Relaxed structures from a DFT study of these cases:
- an O vacancy with 2 La in place of 2 Hf beside it near the interface of amorphous HfO2 on amorphous SiO2
- an O vacancy near the interface of amorphous HfO2 on amorphous SiO2

They can include metastable forms and reference structures, such as a clean host or a free molecule. Learned potentials proposed many of the starting structures, and made any amorphous part.

A periodic cell (Hf38La2O149Si35, charge -2), relaxed in r2SCAN:
224
Lattice="11 0 0 0 11 0 0 0 24.3671" pbc="T T T"
O 6.992 3.675 0.015
Si 7.948 2.358 0.142
Hf 8.04 7.324 0.162
Hf 3.317 10.801 0.16
O 1.23 3.229 0.522
O 0.751 8.765 0.552
O 6.979 1.256 0.885
Hf 4.315 7.635 0.86
O 9.277 2.781 1.001
O 1.642 0.294 1.147
Hf 10.572 4.59 1.129
O 6.241 7.999 1.175
O 8.722 5.793 1.446
O 9.025 8.69 1.386
Hf 10.807 10.463 1.392
Hf 7.243 10.076 1.476
O 3.953 0.915 1.816
O 3.436 9.295 1.848
O 8.957 0.135 1.957
Hf 2.179 2.084 2.071
O 0.654 5.843 2.224
O 3.455 6.725 2.424
O 4.14 3.393 2.463
Hf 5.623 1.965 2.638
O 0.114 1.316 2.741
O 7.363 2.998 2.934
O 5.814 10.778 2.884
O 0.211 9.171 2.974
Hf 9.214 1.871 3.086
O 9.821 4.088 3.171
Hf 7.905 4.96 3.25
Hf 1.645 7.652 3.184
O 7.526 9.12 3.281
O 1.45 3.401 3.378
Hf 9.346 8.297 3.393
Hf 3.734 10.461 3.481
Hf 4.034 5.102 3.642
O 5.994 5.502 3.583
O 2.483 0.966 3.877
O 8.159 0.587 4.34
Hf 0.399 4.987 4.277
O 8.396 6.679 4.28
O 10.951 7.121 4.344
O 2.763 8.758 4.428
O 5.278 1.642 4.537
O 2.204 5.974 4.516
Hf 6.665 10.076 4.838
Hf 1.14 1.957 5.043
O 10.028 2.269 5.085
O 3.877 3.848 5.232
O 4.677 10.164 5.207
O 9.281 9.105 5.276
O 7.711 4.438 5.377
O 6.146 8.145 5.416
O 4.481 6.267 5.516
O 0.291 0.124 5.654
O 1.288 3.885 5.755
Hf 6.563 6.196 5.755
O 10.197 5.31 5.94
Hf 9.212 0.283 6.052
Hf 4.138 8.34 6.125
Hf 9.86 7.302 6.182
Hf 4.431 2.148 6.293
Hf 2.776 5.125 6.538
O 2.411 1.61 6.602
Hf 9.188 3.578 6.551
O 7.314 10.617 6.662
O 8.093 6.862 7.012
O 8.43 1.804 7.124
O 0.479 8.074 7.071
Hf 0.839 10.127 7.256
O 5.961 2.855 7.381
O 3.221 6.963 7.449
O 2.769 9.654 7.359
O 4.929 0.538 7.514
O 10.987 3.086 7.847
O 3.458 3.651 7.83
O 9.803 10.298 7.764
O 1.262 5.503 7.921
O 5.938 5.819 7.868
O 5.107 8.739 7.854
Hf 6.804 1.02 8.185
O 8.808 4.329 8.336
O 0.824 0.546 8.647
Hf 1.892 2.286 8.621
Hf 1.651 7.41 8.708
Hf 7.81 6.046 8.908
Hf 4.047 10.294 8.935
Hf 5.182 3.963 9.102
Hf 10.793 4.612 9.156
O 9.769 6.555 9.152
Hf 4.914 7.296 9.281
O 3.3 1.147 9.41
O 3.202 8.352 9.646
O 0.439 8.958 9.57
O 6.129 10.48 9.636
O 8.488 1.167 9.701
O 6.956 7.643 9.742
O 6.095 2.228 9.812
Hf 10.128 10.855 9.754
O 4.087 5.598 9.87
O 6.909 4.628 10.138
O 1.167 3.422 10.22
O 0.972 6.286 10.303
O 9.075 9.292 10.665
Hf 7.886 2.876 10.753
O 9.707 3.8 10.792
Hf 10.411 7.634 10.814
Hf 7.073 9.33 10.968
O 0.068 0.82 11.145
O 3.828 10.407 11.13
O 5.144 8.203 11.273
La 4.452 1.63 11.54
La 2.601 4.971 11.639
O 8.876 6.635 11.785
Hf 10.988 2.573 11.996
Si 4.138 9.176 12.1
O 7.412 10.85 12.274
O 8.988 2.036 12.438
O 2.32 2.3 12.448
O 6.616 2.349 12.419
O 0.384 7.548 12.531
O 7.196 8.171 12.95
O 2.861 8.639 12.925
Si 7.684 1.251 13.007
O 0.606 4.316 13.165
Si 8.334 7.006 13.23
O 5.151 9.718 13.326
O 3.471 6.062 13.413
O 2.191 10.952 13.732
Si 1.851 1.53 13.816
O 0.287 1.782 13.893
O 7.661 5.803 14.088
Si 0.028 7.559 14.085
Si 6.17 8.738 14.121
O 9.413 7.754 14.189
Si 2.238 9.426 14.203
O 7.622 1.073 14.612
Si 0.125 4.615 14.672
Si 4.361 6.188 14.693
O 5.441 7.433 14.684
O 0.829 8.824 14.708
O 9.544 4.205 14.819
O 5.074 4.725 14.905
O 0.37 6.21 14.911
O 2.832 2.088 14.982
O 7.117 9.523 15.171
Si 8.243 4.97 15.36
O 3.227 9.314 15.481
Si 7.776 10.914 15.714
O 0.779 3.905 15.984
O 7.189 3.929 16.029
O 3.607 6.433 16.132
Si 5.579 3.916 16.207
O 9.317 10.867 16.225
O 5.01 2.402 16.317
Si 3.466 1.932 16.448
O 8.671 6.018 16.53
O 0.423 1.373 16.898
O 6.937 0.267 17.047
O 3.299 0.444 17.017
Si 3.456 9.853 16.966
Si 0.99 2.888 17.211
Si 10.094 0.611 17.443
O 4.969 9.568 17.394
O 2.588 2.838 17.464
O 4.963 4.645 17.536
Si 4.365 6.159 17.528
O 5.711 7.043 17.667
O 2.526 9.088 18.039
Si 8.997 5.844 18.095
Si 6.238 10.254 18.074
O 9.207 1.76 18.19
O 8.878 4.298 18.502
O 10.406 6.532 18.478
O 7.171 9.004 18.521
O 0.28 3.329 18.607
O 10.407 10.525 18.605
O 3.341 6.584 18.7
Si 6.659 7.507 18.876
Si 9.734 3.054 19.022
O 7.93 6.575 19.026
Si 2.695 7.99 19.216
O 5.886 0.103 19.395
O 1.265 7.709 19.827
Si 10.743 7.241 19.897
Si 9.856 10.178 20.096
O 9.868 8.569 20.225
O 5.913 7.345 20.287
O 3.639 8.573 20.412
O 8.357 10.721 20.35
Si 6.92 0.408 20.596
O 9.544 2.856 20.622
O 7.085 2.001 20.723
O 10.524 6.153 21.08
O 10.805 10.917 21.174
Si 4.669 7.638 21.259
Si 8.221 2.795 21.563
O 3.861 6.308 21.687
O 7.677 4.271 21.905
O 6.238 10.833 21.932
O 5.34 8.418 22.515
Si 0.36 0.347 22.629
O 0.924 1.884 22.553
O 5.13 4.246 22.641
O 1.007 7.504 22.643
O 2.532 4.128 22.726
Si 10.651 6.558 22.657
Si 3.805 5.159 22.855
O 1.655 10.289 22.893
O 8.434 2.006 22.975
Si 6.631 4.624 23.107
O 9.387 7.412 23.112
Si 6.139 9.717 23.069
Si 1.96 2.782 23.449
O 6.773 6.146 23.522
Si 1.536 8.716 23.543
O 10.758 5.295 23.663
O 3.137 8.671 23.828
O 7.539 9.363 23.775
O 10.387 0.065 23.852
O 3.14 1.758 23.883
O 3.867 5.947 24.25
O 5.298 10.304 24.332

A periodic cell (Hf38La2O149Si35, charge -1, net moment 1 μB), relaxed in r2SCAN:
224
Lattice="11 0 0 0 11 0 0 0 24.3671" pbc="T T T"
O 6.987 3.678 0.037
Si 7.946 2.362 0.152
Hf 8.028 7.341 0.151
Hf 3.304 10.8 0.181
O 1.196 3.253 0.533
O 0.735 8.777 0.558
O 6.983 1.261 0.91
Hf 4.309 7.638 0.866
O 9.273 2.79 1.016
Hf 10.574 4.607 1.135
O 1.641 0.295 1.196
O 6.231 8.013 1.182
O 9.016 8.7 1.391
Hf 10.806 10.466 1.402
O 8.707 5.818 1.459
Hf 7.24 10.08 1.483
O 3.966 0.914 1.829
O 3.421 9.295 1.871
O 8.962 0.139 1.977
Hf 2.205 2.109 2.051
O 0.648 5.866 2.237
O 3.451 6.73 2.444
O 4.145 3.398 2.469
Hf 5.628 1.965 2.64
O 0.118 1.354 2.792
O 7.354 3.017 2.946
O 5.811 10.775 2.901
O 0.203 9.171 2.987
Hf 9.206 1.884 3.083
O 9.812 4.109 3.179
Hf 7.896 4.976 3.225
Hf 1.643 7.664 3.199
O 7.518 9.114 3.29
O 1.47 3.436 3.365
Hf 9.339 8.296 3.391
Hf 3.732 10.471 3.491
Hf 4.02 5.104 3.647
O 5.982 5.513 3.605
O 2.502 0.995 3.876
O 8.137 0.598 4.344
Hf 0.393 5 4.28
O 8.379 6.678 4.302
O 10.939 7.125 4.357
O 5.276 1.638 4.544
O 2.2 5.984 4.543
O 2.748 8.768 4.464
Hf 6.663 10.076 4.84
Hf 1.115 1.974 4.992
O 10 2.288 5.095
O 4.673 10.163 5.225
O 3.867 3.848 5.25
O 9.263 9.106 5.282
O 7.683 4.434 5.385
O 6.14 8.149 5.442
O 4.471 6.27 5.542
O 0.265 0.14 5.591
Hf 6.555 6.195 5.74
O 1.274 3.878 5.756
O 10.182 5.308 5.944
Hf 9.195 0.311 6.044
Hf 4.139 8.341 6.145
Hf 9.834 7.303 6.181
Hf 4.407 2.136 6.276
Hf 9.144 3.598 6.532
Hf 2.764 5.123 6.547
O 2.388 1.589 6.586
O 7.309 10.624 6.676
O 8.072 6.852 7.027
O 8.418 1.816 7.138
O 0.463 8.095 7.062
Hf 0.845 10.135 7.162
O 5.951 2.86 7.356
O 2.76 9.625 7.38
O 4.906 0.544 7.532
O 3.255 6.937 7.517
O 9.836 10.319 7.744
O 0.006 3.055 7.874
O 3.44 3.646 7.863
O 1.228 5.537 7.886
O 5.937 5.751 7.893
O 5.089 8.746 7.894
Hf 6.799 1.006 8.189
O 8.831 4.336 8.339
O 0.891 0.47 8.632
Hf 1.845 2.244 8.583
Hf 1.627 7.436 8.69
Hf 7.827 6.061 8.932
Hf 4.025 10.311 8.942
Hf 5.245 3.991 9.02
Hf 10.818 4.608 9.147
O 9.781 6.565 9.159
Hf 4.87 7.279 9.303
O 3.346 1.239 9.464
O 0.413 8.948 9.616
O 8.478 1.136 9.693
O 6.92 7.646 9.727
O 3.173 8.343 9.684
O 6.102 10.495 9.65
Hf 10.154 10.807 9.736
O 6.088 2.259 9.8
O 4.127 5.527 9.933
O 6.942 4.617 10.131
O 1.246 3.446 10.202
O 0.975 6.288 10.28
Hf 7.925 2.858 10.732
O 9.066 9.283 10.683
O 9.75 3.787 10.788
Hf 10.4 7.614 10.835
Hf 7.059 9.325 10.969
O 0.1 0.839 11.079
O 3.826 10.415 11.142
O 5.127 8.198 11.276
La 4.47 1.602 11.55
La 2.504 5.104 11.721
O 8.834 6.623 11.759
Hf 0.022 2.556 11.986
Si 4.125 9.171 12.106
O 7.371 10.855 12.268
O 9.013 2.003 12.409
O 2.35 2.301 12.447
O 6.641 2.359 12.395
O 0.418 7.398 12.533
O 7.177 8.166 12.945
O 2.836 8.64 12.909
Si 7.697 1.25 12.997
O 0.62 4.313 13.19
Si 8.311 6.993 13.216
O 5.133 9.714 13.332
O 3.465 6.097 13.46
O 2.217 10.954 13.735
Si 1.873 1.532 13.82
O 0.304 1.767 13.87
O 7.653 5.797 14.09
Si 0.027 7.521 14.081
O 9.416 7.746 14.138
Si 6.168 8.745 14.129
Si 2.227 9.423 14.2
O 7.643 1.08 14.6
Si 0.117 4.603 14.7
Si 4.366 6.204 14.741
O 5.446 7.445 14.711
O 0.801 8.825 14.653
O 9.535 4.2 14.814
O 5.067 4.735 14.927
O 0.358 6.199 14.949
O 2.836 2.104 14.987
O 7.13 9.537 15.154
Si 8.238 4.969 15.368
O 3.196 9.285 15.483
Si 7.788 10.924 15.711
O 0.767 3.884 16.002
O 7.184 3.929 16.036
Si 5.576 3.918 16.227
O 3.607 6.44 16.171
O 9.327 10.87 16.225
O 5.009 2.403 16.325
Si 3.467 1.929 16.457
O 8.673 6.02 16.53
O 0.428 1.362 16.912
O 6.945 0.274 17.039
O 3.294 0.432 16.996
Si 3.459 9.841 16.961
Si 0.99 2.874 17.236
O 4.984 9.573 17.353
Si 10.092 0.608 17.455
O 2.59 2.828 17.477
O 4.963 4.641 17.559
Si 4.361 6.154 17.57
O 5.699 7.046 17.706
Si 8.999 5.85 18.099
O 2.55 9.08 18.051
Si 6.241 10.257 18.061
O 9.203 1.763 18.191
O 8.886 4.303 18.501
O 10.407 6.542 18.48
O 7.172 9.01 18.519
O 0.281 3.317 18.63
O 10.396 10.524 18.62
O 3.333 6.572 18.739
Si 6.664 7.517 18.898
Si 9.728 3.053 19.031
O 7.931 6.577 19.033
Si 2.696 7.99 19.239
O 5.88 0.106 19.379
O 1.257 7.733 19.838
Si 10.739 7.25 19.901
Si 9.843 10.179 20.11
O 9.855 8.571 20.238
O 5.933 7.372 20.319
O 3.641 8.573 20.434
O 8.344 10.725 20.363
Si 6.901 0.405 20.594
O 9.524 2.853 20.629
O 7.062 1.996 20.74
O 10.525 6.159 21.084
O 10.793 10.915 21.193
Si 4.673 7.641 21.279
Si 8.204 2.79 21.571
O 3.869 6.306 21.7
O 7.663 4.266 21.919
O 6.207 10.816 21.919
Si 0.353 0.359 22.638
O 0.924 1.894 22.558
O 1 7.518 22.649
O 5.325 8.409 22.556
O 2.519 4.14 22.739
O 5.118 4.239 22.67
Si 10.643 6.573 22.656
Si 3.799 5.162 22.869
O 1.653 10.307 22.914
O 8.423 2.005 22.987
Si 6.621 4.621 23.123
O 9.378 7.428 23.108
Si 6.121 9.724 23.077
Si 1.936 2.804 23.465
O 6.766 6.144 23.539
Si 1.525 8.727 23.552
O 10.746 5.316 23.675
O 7.526 9.38 23.785
O 10.391 0.089 23.873
O 3.123 8.681 23.851
O 3.101 1.793 23.97
O 3.856 5.951 24.266
O 5.285 10.325 24.339

A periodic cell (Hf38La2O149Si35), relaxed in r2SCAN:
224
Lattice="11 0 0 0 11 0 0 0 24.3671" pbc="T T T"
Si 7.947 2.353 0.145
O 6.989 3.669 0.052
Hf 8.018 7.345 0.12
Hf 3.284 10.799 0.178
O 1.179 3.259 0.528
O 0.685 8.78 0.514
O 6.989 1.25 0.916
Hf 4.299 7.639 0.853
O 9.275 2.781 1.008
Hf 10.578 4.62 1.113
O 1.629 0.287 1.212
O 6.222 8.019 1.181
O 8.703 5.811 1.423
O 8.998 8.693 1.387
Hf 10.798 10.453 1.374
Hf 7.234 10.067 1.479
O 3.961 0.903 1.825
O 3.381 9.275 1.894
O 8.97 0.129 1.986
Hf 2.206 2.115 2.031
O 0.642 5.882 2.233
O 3.453 6.722 2.445
O 4.159 3.393 2.454
Hf 5.632 1.956 2.616
O 0.133 1.398 2.814
O 7.35 3.019 2.937
O 5.796 10.756 2.897
O 0.211 9.166 2.968
Hf 9.205 1.889 3.062
O 9.808 4.12 3.163
Hf 7.893 4.979 3.168
Hf 1.661 7.677 3.202
O 1.5 3.465 3.349
O 7.515 9.121 3.298
Hf 9.34 8.305 3.384
Hf 3.729 10.469 3.493
Hf 4.015 5.093 3.629
O 5.977 5.515 3.59
O 2.521 1.012 3.88
O 8.122 0.612 4.34
Hf 0.39 5.012 4.258
O 8.363 6.677 4.263
O 10.942 7.138 4.359
O 5.281 1.611 4.526
O 2.745 8.763 4.505
O 2.203 5.982 4.551
Hf 6.656 10.098 4.832
Hf 1.1 1.988 4.95
O 9.983 2.306 5.087
O 3.865 3.831 5.247
O 4.659 10.168 5.249
O 9.253 9.11 5.283
O 7.663 4.435 5.366
O 0.242 0.158 5.523
O 4.473 6.276 5.536
O 6.137 8.174 5.459
O 1.264 3.869 5.748
Hf 6.569 6.212 5.676
O 10.172 5.314 5.911
Hf 9.19 0.339 6.03
Hf 4.379 2.092 6.232
Hf 9.856 7.32 6.173
Hf 4.157 8.331 6.164
Hf 9.115 3.624 6.486
Hf 2.757 5.114 6.524
O 2.36 1.532 6.588
O 7.302 10.646 6.685
O 8.077 6.865 6.99
O 0.461 8.184 7.035
O 8.428 1.836 7.146
Hf 0.894 10.219 7.102
O 5.96 2.819 7.281
O 2.751 9.536 7.451
O 4.872 0.54 7.564
O 3.316 6.875 7.583
O 9.898 10.378 7.724
O 1.195 5.603 7.814
O 5.967 5.718 7.844
O 0.066 3.045 7.912
O 3.448 3.63 7.856
O 5.078 8.72 7.959
Hf 6.801 1.006 8.184
O 8.889 4.379 8.301
Hf 1.864 2.249 8.609
Hf 1.627 7.495 8.623
O 0.969 0.446 8.653
Hf 5.332 4.027 8.869
Hf 7.864 6.1 8.899
Hf 4.045 10.299 8.958
Hf 10.851 4.624 9.121
O 9.796 6.63 9.12
Hf 4.832 7.208 9.336
O 3.393 1.296 9.553
O 8.453 1.149 9.68
O 6.89 7.639 9.704
O 0.415 8.978 9.658
O 6.103 10.509 9.659
Hf 10.185 10.803 9.717
O 6.033 2.323 9.794
O 3.158 8.254 9.758
O 4.218 5.341 10.012
O 7.001 4.621 10.056
O 1.308 3.509 10.221
O 0.964 6.333 10.203
Hf 7.946 2.87 10.711
O 9.06 9.293 10.667
O 9.778 3.801 10.77
Hf 10.402 7.622 10.816
O 0.12 0.88 11.032
Hf 7.061 9.307 10.961
O 3.864 10.376 11.148
O 5.133 8.145 11.288
La 4.486 1.527 11.581
O 8.816 6.623 11.7
La 2.327 5.369 11.836
Hf 0.054 2.572 11.972
Si 4.138 9.12 12.114
O 7.339 10.86 12.252
O 9.03 2.001 12.381
O 2.409 2.293 12.44
O 6.653 2.363 12.362
O 0.467 7.227 12.515
O 7.181 8.148 12.934
O 2.812 8.625 12.874
Si 7.711 1.253 12.973
O 0.649 4.305 13.235
Si 8.308 6.961 13.173
O 5.129 9.668 13.346
O 3.528 6.154 13.492
O 2.269 10.955 13.723
Si 1.908 1.533 13.813
O 0.336 1.754 13.836
O 7.678 5.758 14.051
Si 0.044 7.475 14.055
O 9.44 7.715 14.059
Si 6.202 8.734 14.144
Si 2.224 9.418 14.175
O 7.665 1.09 14.575
O 0.776 8.826 14.557
O 9.554 4.188 14.836
Si 0.132 4.589 14.75
Si 4.415 6.212 14.79
O 5.513 7.438 14.774
O 5.082 4.729 14.944
O 2.845 2.117 14.991
O 0.375 6.192 14.978
O 7.184 9.549 15.123
Si 8.243 4.958 15.362
O 3.164 9.232 15.468
Si 7.83 10.937 15.691
O 0.788 3.876 16.043
O 7.197 3.916 16.033
Si 5.59 3.903 16.242
O 3.625 6.43 16.2
O 9.371 10.886 16.19
O 5.023 2.387 16.327
Si 3.481 1.911 16.459
O 8.656 6.035 16.508
O 0.457 1.351 16.925
Si 3.488 9.813 16.929
O 6.999 0.274 17.028
O 3.292 0.402 16.953
O 5.038 9.585 17.243
Si 1.017 2.856 17.273
Si 10.11 0.606 17.449
O 2.618 2.803 17.497
O 4.985 4.627 17.576
Si 4.352 6.126 17.612
O 5.655 7.057 17.777
O 2.626 9.048 18.048
Si 6.266 10.248 18.022
Si 8.999 5.858 18.078
O 9.218 1.763 18.176
O 8.925 4.304 18.458
O 10.397 6.571 18.454
O 7.184 8.998 18.501
O 10.383 10.511 18.609
O 0.303 3.292 18.665
O 3.297 6.518 18.768
Si 6.671 7.519 18.926
Si 9.735 3.05 19.025
O 7.918 6.549 19.025
Si 2.704 7.965 19.247
O 5.87 0.085 19.341
O 1.242 7.774 19.815
Si 10.732 7.265 19.882
Si 9.824 10.177 20.1
O 9.832 8.57 20.238
O 5.984 7.41 20.373
O 3.65 8.539 20.445
O 8.326 10.726 20.352
Si 6.873 0.385 20.573
O 9.487 2.852 20.616
O 7.023 1.976 20.741
O 10.528 6.161 21.057
O 10.774 10.92 21.181
Si 4.688 7.625 21.299
Si 8.17 2.776 21.559
O 3.897 6.276 21.695
O 7.632 4.25 21.92
O 6.169 10.773 21.886
O 0.915 1.902 22.543
Si 0.34 0.37 22.62
Si 10.644 6.573 22.629
O 1 7.522 22.62
O 5.294 8.383 22.608
O 2.506 4.141 22.736
O 5.1 4.207 22.712
Si 3.792 5.15 22.875
O 1.642 10.319 22.901
O 8.403 1.993 22.978
Si 6.606 4.604 23.136
O 9.372 7.42 23.087
Si 6.098 9.716 23.076
Si 1.916 2.81 23.457
O 6.749 6.13 23.547
Si 1.505 8.735 23.526
O 10.755 5.323 23.656
O 7.512 9.383 23.777
O 10.382 0.111 23.863
O 3.096 8.694 23.863
O 3.071 1.8 23.997
O 3.833 5.956 24.265
O 5.267 10.329 24.339

A periodic cell (Hf38La2O149Si35), relaxed in HSE06:
224
Lattice="11 0 0 0 11 0 0 0 24.3671" pbc="T T T"
O 6.964 3.68 0.043
Si 7.928 2.373 0.144
Hf 8.005 7.358 0.116
Hf 3.284 10.809 0.182
O 1.159 3.275 0.522
O 0.68 8.809 0.503
O 6.979 1.271 0.92
Hf 4.29 7.649 0.851
O 9.252 2.808 1.006
Hf 10.56 4.64 1.107
O 1.634 0.293 1.22
O 6.209 8.037 1.167
O 8.695 5.831 1.435
O 8.976 8.706 1.38
Hf 10.798 10.476 1.369
Hf 7.226 10.081 1.472
O 3.959 0.921 1.828
O 3.403 9.302 1.879
O 8.962 0.141 1.971
Hf 2.2 2.125 2.022
O 0.637 5.884 2.233
O 3.443 6.738 2.442
O 4.153 3.414 2.465
Hf 5.62 1.973 2.622
O 0.116 1.395 2.798
O 7.341 3.033 2.942
O 5.796 10.776 2.897
O 0.198 9.167 2.951
Hf 9.196 1.897 3.05
O 9.801 4.128 3.156
Hf 7.891 4.987 3.183
Hf 1.648 7.681 3.206
O 1.48 3.458 3.348
O 7.504 9.134 3.289
Hf 9.329 8.32 3.372
Hf 3.725 10.487 3.488
Hf 4.016 5.114 3.636
O 5.978 5.534 3.602
O 2.504 1.021 3.869
Hf 0.389 5.015 4.244
O 8.121 0.62 4.332
O 8.359 6.697 4.27
O 10.934 7.146 4.342
O 5.25 1.62 4.525
O 2.197 5.991 4.547
O 2.74 8.778 4.487
Hf 6.651 10.107 4.824
Hf 1.094 1.994 4.947
O 9.977 2.312 5.079
O 4.656 10.167 5.234
O 3.867 3.858 5.255
O 9.253 9.12 5.27
O 7.668 4.456 5.362
O 0.238 0.173 5.543
O 4.466 6.298 5.533
O 6.131 8.188 5.468
O 1.261 3.88 5.739
Hf 6.564 6.231 5.676
O 10.173 5.322 5.892
Hf 9.18 0.356 6.025
Hf 9.842 7.323 6.148
Hf 4.37 2.114 6.239
Hf 4.148 8.346 6.161
Hf 9.123 3.637 6.483
Hf 2.746 5.125 6.524
O 2.358 1.563 6.585
O 7.296 10.671 6.671
O 8.079 6.87 6.991
O 0.443 8.174 7.033
O 8.422 1.853 7.139
Hf 0.863 10.206 7.113
O 5.953 2.83 7.288
O 2.73 9.544 7.45
O 4.865 0.552 7.559
O 3.305 6.887 7.577
O 9.875 10.388 7.721
O 1.192 5.61 7.825
O 5.961 5.734 7.847
O 0.06 3.064 7.912
O 3.444 3.642 7.858
O 5.061 8.73 7.956
Hf 6.79 1.018 8.178
O 8.896 4.405 8.286
O 0.943 0.461 8.641
Hf 1.849 2.257 8.599
Hf 1.624 7.503 8.623
Hf 5.325 4.042 8.868
Hf 7.86 6.106 8.894
Hf 4.038 10.306 8.954
Hf 10.845 4.638 9.131
O 9.787 6.625 9.154
Hf 4.827 7.22 9.336
O 3.372 1.292 9.544
O 0.405 8.988 9.638
O 8.433 1.161 9.674
O 6.881 7.64 9.704
O 6.098 10.517 9.65
Hf 10.169 10.818 9.711
O 6.013 2.336 9.797
O 3.157 8.271 9.752
O 7.002 4.621 10.042
O 4.216 5.356 10.012
O 1.296 3.517 10.224
O 0.965 6.35 10.211
Hf 7.925 2.868 10.716
O 9.058 9.302 10.654
O 9.76 3.793 10.763
Hf 10.401 7.641 10.82
O 0.099 0.895 11.025
Hf 7.056 9.315 10.952
O 3.87 10.39 11.151
O 5.135 8.168 11.285
La 4.461 1.541 11.562
O 8.829 6.643 11.72
La 2.31 5.367 11.837
Hf 0.034 2.579 11.97
Si 4.143 9.139 12.117
O 7.356 10.851 12.248
O 9.008 2.013 12.383
O 2.417 2.315 12.45
O 6.629 2.337 12.357
O 0.469 7.252 12.518
O 7.187 8.163 12.935
O 2.828 8.642 12.89
Si 7.699 1.245 12.971
O 0.637 4.316 13.231
Si 8.318 6.984 13.186
O 5.138 9.683 13.343
O 3.548 6.144 13.456
O 2.261 10.971 13.706
Si 1.904 1.548 13.811
O 0.334 1.764 13.824
O 7.685 5.784 14.061
Si 0.049 7.496 14.056
O 9.448 7.739 14.069
Si 6.204 8.745 14.139
Si 2.227 9.444 14.178
O 7.654 1.082 14.57
O 0.785 8.841 14.56
Si 0.125 4.606 14.745
O 9.549 4.207 14.834
Si 4.419 6.216 14.76
O 5.507 7.447 14.751
O 5.088 4.737 14.927
O 2.826 2.116 15.004
O 0.376 6.206 14.967
O 7.179 9.55 15.129
Si 8.242 4.973 15.366
O 3.157 9.286 15.477
Si 7.82 10.94 15.694
O 0.777 3.896 16.038
O 7.19 3.935 16.03
Si 5.583 3.919 16.231
O 3.625 6.439 16.165
O 9.357 10.908 16.201
O 5.005 2.41 16.324
Si 3.465 1.936 16.469
O 8.659 6.039 16.514
O 0.44 1.381 16.926
Si 3.466 9.849 16.946
O 6.981 0.276 17.022
O 3.28 0.435 16.985
Si 1.002 2.883 17.271
O 5.007 9.609 17.276
Si 10.099 0.633 17.453
O 2.601 2.833 17.498
O 4.975 4.649 17.556
Si 4.344 6.147 17.581
O 5.649 7.072 17.752
O 2.591 9.074 18.045
Si 6.248 10.267 18.031
Si 8.989 5.873 18.084
O 9.211 1.788 18.183
O 8.909 4.324 18.475
O 10.383 6.585 18.461
O 7.153 9.014 18.514
O 10.385 10.543 18.611
O 0.289 3.321 18.66
O 3.288 6.544 18.729
Si 6.649 7.529 18.913
Si 9.726 3.073 19.031
O 7.905 6.574 19.015
Si 2.691 7.979 19.228
O 5.876 0.12 19.342
O 1.241 7.766 19.808
Si 10.727 7.281 19.882
Si 9.832 10.201 20.099
O 9.846 8.597 20.231
O 8.333 10.745 20.348
O 5.955 7.393 20.352
O 3.64 8.548 20.422
Si 6.883 0.406 20.57
O 9.485 2.875 20.621
O 7.03 1.994 20.743
O 10.518 6.186 21.061
O 10.781 10.938 21.181
Si 4.671 7.635 21.281
Si 8.168 2.796 21.564
O 3.876 6.295 21.691
O 7.625 4.267 21.921
O 6.182 10.789 21.878
O 0.934 1.916 22.532
Si 0.353 0.389 22.614
Si 10.632 6.601 22.63
O 0.982 7.553 22.616
O 5.286 8.408 22.575
O 2.505 4.154 22.741
O 5.092 4.23 22.692
Si 3.785 5.168 22.867
O 1.651 10.337 22.897
O 8.394 2.018 22.983
Si 6.594 4.618 23.128
O 9.357 7.438 23.084
Si 6.093 9.729 23.06
Si 1.911 2.829 23.463
O 6.741 6.138 23.548
Si 1.501 8.758 23.52
O 10.747 5.357 23.659
O 7.496 9.389 23.772
O 10.4 0.139 23.858
O 3.088 8.706 23.865
O 3.056 1.827 24.031
O 3.833 5.969 24.256
O 5.262 10.352 24.313
